Computed values

Formula	Case	Method	Remark	IR intensity per cell summed over both in-plane directions [km/mol]
amorphous InGaZnO4 with 6.9 OH per nm²	band of the O-H stretch of weakly hydrogen-bonded OH bonded to two Zn (one mode per cell) at the reacting site after the step O-H* + MoO2Cl2 → O-MoO2Cl* + HCl, 1.2 nm² cell	PBEsol	not checked against measurements; one small patch, and a learned potential made the glass; the product may have lower forms; rough, from few k-points	220